At the r²SCAN level, orthorhombic ordered Mg0.5Zn0.5S0.75Te0.25 (Amm2) (-1.2% [010] uniaxial strain) shows a cell volume per atom of 23.3 Å³ per atom.